Computed values

Mo(110), with half a layer of O in threefold hollows (2×1), one impact of a neutral 25 eV Kr atom, incident along the normal, on a line that passes 0.97 Å from Mo 0.1 Å below the top and 1.70 Å from Mo at the top, slab at 0 K by PBEsol molecular dynamics (remark: not checked against measurements; one trajectory, not a mean) => largest depth attained by Kr along the inward normal from the uppermost host atom (negative above it) -0.92 angstrom, peak slab-atom recoil energy 9.85 eV